VRh2Ga (I4/mmm), (100) surface, 3.9 Å film / SOGGA (remark: doubtful: it includes the strain energy of another functional's geometry) / E_surf 2.48 J/m^2
Ir5Ru (Cmmm), (1 0 0) slab, t_film = 5.7 Å / DFT-LDA (remark: doubtful: it includes the strain energy of another functional's geometry) / E_surf 4.00 J/m^2
La2MgO6V (R-3), (11-20) slab, t_film = 5.5 Å / DFT (PBEsol) / E_surf 1.00 J/m^2
SrLaAgIn (F-43m), (110) surface, 8.2 Å film / r2SCAN meta-GGA / E_surf 0.69 J/m^2
Pd2AuZn (Fm-3m), (110) surface, 4.4 Å film / WC (remark: doubtful: it includes the strain energy of another functional's geometry) / E_surf 1.55 J/m^2
BaGe2In4 (P42/mnm), (0 0 1) slab, t_film = 4.5 Å / DFT (PBEsol) / E_surf 0.57 J/m^2
Bi2O2Se (C2/c), (0 0 1) slab, t_film = 11.5 Å / r²SCAN+D4 (remark: doubtful: it includes the strain energy of another functional's geometry) / E_surf 0.63 J/m^2
Au4Ca5Ge (P4/mmm), (1 1 0) slab, t_film = 10.0 Å / HSE06 hybrid DFT (remark: doubtful: it includes the strain energy of another functional's geometry) / E_surf 0.62 J/m^2